Computed values

Q: What does HSE06 give for TiAgIn (space group F-43m, #216)?
A: The computed VBM–CBM gap is 0.2 eV.

In experiments on WN (phase not stated), the work function is 5 eV.
Q: What does r2SCAN give for WN(111) (space group Pm-3m, #221)?
A: The workfunction is 5.1 eV.

Task: estimate the PBEsol result for KTlSc4Te8 (space group C2/m).
Answer: bulk modulus B 25 GPa

Task: estimate the HSE06 result for ordered AuIn$_{0.25}$Ga$_{0.75}$O$_{2}$ (space group P6$_{3}$/mmc, #194).
Answer: computed E$_{g}$ (with SOC) 0.83 eV